Calculated properties

compound  system  method  remark  internuclear distance of the titanium-oxygen bond [Å]  internuclear distance of the titanium-nitrogen bond [Å]  shortest Ti–O bond length to the surface [Å]  maximum Ti–O bond distance to the substrate [Å]  height h above the top non-H atom of the adsorbate-free slab [Å]
hydroxyl-covered anatase TiO2(001) with a terminal OH density of 4.7 × 10¹⁴ cm⁻²  Ti atom (in C2H8NOTi; bonded to O and N, and to 2 O of the surface) of the adsorbed product of the step (O)2Ti(NMe2)2* + H2O → (O)2Ti(NMe2)(OH)* + HNMe2 (earlier: Ti(NMe2)4 binds at O-H and loses NMe2 as HNMe2, then the grafted group loses NMe2 as HNMe2 to another O-H), coverage 0.78 per nm²  r2SCAN+rVV10  the real surface's full reconstruction is left out; one NMe2 had taken a further hydrogen beforehand, which the equation doesn't show; the product may have lower forms  1.80  2.09  1.74  1.76  1.0